First-principles data

crystal  symmetry  case  functional  remark  electron affinity χ [eV]
CaTiF6  -  thin (001)-oriented layer, thickness t ≈ 8 Å  GGA-PBEsol  -  4.67
InTaO4  Cmmm  (100) surface, 13.5 Å film  r²SCAN  -  6.09
Cd5ZnSe6  P31m, no. 157  (10-10) slab, 6.4 Å thick  GGA-PBEsol  -  4.04
Cu2GeSeTe2  Imm2, no. 44  (100) slab, 4.2 Å thick  HSE12s  doubtful: this k-mesh is coarse for a metal  3.86
Rb2HOCl  P21/m, no. 11  (010) slab, 8.8 Å thick  HSE12s  -  1.25
Ga2AsSb  Pmn21, no. 31  (100) slab, 10.4 Å thick  r²SCAN  -  4.00
In2Ga4Te5Se  -  neutral antisite Se on the Te sublattice (SeTe) (site 5 of 5) in a sheet, 36-atom host supercell  GGA-PBEsol  doubtful  3.63
BaV2F6  P-31m, no. 162  (11-20) slab, 11.0 Å thick  GGA-PBEsol  not the ground state  2.43